Crystal & Symmetry & System & Method & Remark & Maximum local spin moment [μB] \\
\hline
perovskite CrInO$_3$(001) slab & - & t$_{film}$ = 10.3 Å & PBEsol & not the ground state & 2.446 \\
Nd2Bi3SbO8I2 & I4mm & - & HSE06 & - & 2.829 \\
V$_2$Sc$_2$O$_7$(010) slab & #12 & t$_{film}$ = 13.3 Å & LDA & - & 1.054 \\
DyAgCu$_{4}$ intermetallic & F$\bar{4}$3m & - & SCAN+rVV10 & - & 4.675 \\